Simulation summary

[r2SCAN+U] K2Mn3V2O11C (P63/m, No. 176): 1D u_rms(K) at 0 K = 0.060 Å, 1D u_rms(Mn) at 0 K = 0.045 Å, 1D u_rms(V) at 0 K = 0.038 Å, 1D u_rms(C) at 0 K = 0.053 Å, 1D u_rms(O) at 0 K = 0.062 Å
[DFT (r2SCAN)] Ho2SiO4S (Pbcm, No. 57): 1D u_rms(Ho) at 0 K = 0.031 Å, 1D u_rms(Si) at 0 K = 0.039 Å, 1D u_rms(O) at 0 K = 0.053 Å, 1D u_rms(S) at 0 K = 0.052 Å
[DFT (r2SCAN)] D019 Co3Mo (P63/mmc, No. 194): 1D u_rms(Mo) at 0 K = 0.032 Å, 1D u_rms(Co) at 0 K = 0.038 Å
[DFT (r2SCAN)] ordered In0.25Al0.75P (P-43m, No. 215): 1D u_rms(In) at 0 K = 0.039 Å, 1D u_rms(Al) at 0 K = 0.052 Å, 1D u_rms(P) at 0 K = 0.048 Å
[DFT (r2SCAN)] RhAlF6 (R-3, No. 148): 1D u_rms(Al) at 0 K = 0.043 Å, 1D u_rms(Rh) at 0 K = 0.031 Å, 1D u_rms(F) at 0 K = 0.057 Å
[DFT (r2SCAN)] Al16Pd7Hf6 (Fm-3m, No. 225): 1D u_rms(Hf) at 0 K = 0.031 Å, 1D u_rms(Pd) at 0 K = 0.036 Å, 1D u_rms(Al) at 0 K = 0.049 Å
[DFT (r2SCAN)] spinel Cr2MgS4: 1D u_rms(Mg) at 0 K = 0.056 Å, 1D u_rms(Cr) at 0 K = 0.041 Å, 1D u_rms(S) at 0 K = 0.049 Å
[r2SCAN+U] NiCu2O4 (C2/c, No. 15): 1D u_rms(Cu) at 0 K = 0.036 Å, 1D u_rms(Ni) at 0 K = 0.043 Å, 1D u_rms(O) at 0 K = 0.053 Å
[r2SCAN+rVV10] MgBiO2F (P4mm, No. 99): 1D u_rms(Bi) at 0 K = 0.031 Å, 1D u_rms(Mg) at 0 K = 0.049 Å, 1D u_rms(O) at 0 K = 0.055 Å, 1D u_rms(F) at 0 K = 0.073 Å
[DFT (r2SCAN)] rhombohedral AlNdO3: 1D u_rms(Nd) at 0 K = 0.031 Å, 1D u_rms(Al) at 0 K = 0.040 Å, 1D u_rms(O) at 0 K = 0.054 Å
[DFT (r2SCAN)] Mg2SnGeP4 (I-4): 1D u_rms(Mg) at 0 K = 0.060 Å, 1D u_rms(Sn) at 0 K = 0.038 Å, 1D u_rms(Ge) at 0 K = 0.041 Å, 1D u_rms(P) at 0 K = 0.051 Å
[DFT (r2SCAN)] Cu2BaGeS4 (P3121, No. 152): 1D u_rms(Ba) at 0 K = 0.039 Å, 1D u_rms(Cu) at 0 K = 0.054 Å, 1D u_rms(Ge) at 0 K = 0.040 Å, 1D u_rms(S) at 0 K = 0.051 Å
[r2SCAN+U] pyroxene CoSrGe2O6: 1D u_rms(Sr) at 0 K = 0.040 Å, 1D u_rms(Co) at 0 K = 0.041 Å, 1D u_rms(Ge) at 0 K = 0.035 Å, 1D u_rms(O) at 0 K = 0.057 Å
[DFT (r2SCAN)] K2MgSe2O6 (R-3m, No. 166): 1D u_rms(K) at 0 K = 0.063 Å, 1D u_rms(Mg) at 0 K = 0.053 Å, 1D u_rms(Se) at 0 K = 0.039 Å, 1D u_rms(O) at 0 K = 0.064 Å
[DFT (r2SCAN)] PtNa2O2 (Immm, No. 71): 1D u_rms(Na) at 0 K = 0.063 Å, 1D u_rms(Pt) at 0 K = 0.030 Å, 1D u_rms(O) at 0 K = 0.055 Å
[DFT (r2SCAN)] β-PtO2 (Pnnm): 1D u_rms(Pt) at 0 K = 0.023 Å, 1D u_rms(O) at 0 K = 0.049 Å